First-principles data

At the SevenNet-0 (machine-learned potential) level, Cr3Al in #225 (remark: without LO-TO splitting) shows a highest zone-center phonon of 324 cm⁻¹.
According to r2SCAN meta-GGA, PtNi2Si2 in #127 has a resistivity from phonons at 300 K (in the basal plane) of 24.61 μΩ cm, a resistivity from phonons at 300 K (along c) of 29.18 μΩ cm, an electron-phonon coupling constant λ of 0.172 and an electrons' mean free path at 300 K of 15.51 nm.
At the DFT (PBEsol) level, Ga5N2As2Sb in R3m (+2% biaxial strain in the (0001) plane, other dimensions held) (remark: doubtful: differences from other cells or methods may come from unequal k-meshes, smearings or other settings; without LO-TO splitting) shows a highest zone-center phonon of 584 cm⁻¹.
According to PBEsol+DMFT, TiWCN in #109 has a largest lasting moment of a d shell in the paramagnet of 0.053 μB, a largest instantaneous moment of a d shell of 1.487 μB and a mass enhancement of the quasiparticles of 1.063.
According to PET-OMAD-S (machine-learned potential), MgCd2HgSSe3 in #6 has a lowest optical phonon at the zone centre (negative if imaginary) of 23.60 cm⁻¹.
According to DFT-LDA, GeSnSSe in #8 (remark: doubtful: it includes the strain energy of another functional's geometry) has a formation energy of -0.37 eV per atom.
At the rigid-ion Morse (force field) level, h-MgO in P63/mmc (+1.5% biaxial strain in the (11-20) plane) shows an energy relative to the unstrained cell of 2.239 meV/atom and a mean in-plane stress, positive in tension of 2.134 GPa.
According to PBEsol+SOC, CoPd3Ni4 in P4/mmm has a density of states within about 0.2 eV of the Fermi level of 1.441 states/eV per atom, a largest spin moment on one atom of 1.788 μB and a largest orbital moment on one atom, in size of 0.080 μB.
According to PET-OMAD-S (machine-learned potential), HfZrRu2Bi2 in P-4m2 (on the lattice of HfZrRu2Sb2) (remark: without LO-TO splitting) has a highest zone-center phonon of 205 cm⁻¹.
At the DFT (PBEsol) level, La2Zn2I in P-6m2 shows a computed band gap of 0.00 eV.
At the HSE06 hybrid DFT level, BaSrS2O8 in #148 (at p = 15 GPa) shows a change in volume of -18.49 %.
According to TM, HfZn2 in #191 has a density of states within about 0.2 eV of the Fermi level of 0.622 states/eV per atom and a mean Fermi velocity of 4.638 10⁵ m/s.
According to r2SCAN meta-GGA, WNb2C3 in #8 has a density of 10.04 g/cm³, a mean distance to the nearest neighbour of 2.215 Å, a lattice constant a of 7.686 Å, a lattice constant b of 3.000 Å, a lattice constant c of 5.977 Å and a β of the conventional cell of 103.3 °.
At the SevenNet-l3i5 (machine-learned potential) level, Lu3CuO6 in #2 shows a volume of 12.4 Å³ per atom.
At the DFT (PBEsol) level, Y3Rh2Ag in P4/mmm (-0.75% biaxial strain in the (001) plane) shows a volume of 20.5 Å³ per atom.
At the HSE06+D3(BJ) level, ZrPbS3Se in #36 shows a formation energy of -1.05 eV per atom.